Calculated properties

crystal	symmetry	case	functional	result
tetragonal NaLaTi<sub>2</sub>O<sub>6</sub>	P4/mmm	(110) biaxial strain, ε = +2%	HSE03	theoretical bandgap 3.04 eV
rhombohedral ordered Hg<sub>0.5</sub>Zn<sub>0.5</sub>S	R-3m	-	SevenNet-0 (machine-learned potential)	lowest optical phonon frequency at Γ (imaginary shown as negative) -90.08 1/cm
monoclinic ordered Ga<sub>0.5</sub>Sc<sub>0.5</sub>BN<sub>2</sub>	Cm	in the GaAlB<sub>2</sub>N<sub>4</sub> lattice	PBEsol	mean nearest-neighbour distance 1.646 Å; ⟨d⟩ from the Sc site to its 4 NNs 1.938 Å
monoclinic WGeSi	Cm	+3% uniaxial deformation along [010]	r²SCAN	lattice constant a 12.18 Å; b 4.763 Å; lattice constant c 4.593 Å; ρ 10.82 g/cm3; mean nearest-neighbour distance 2.609 Å; minimum first-shell coordination distance d<sub>min</sub> of W 2.609 Å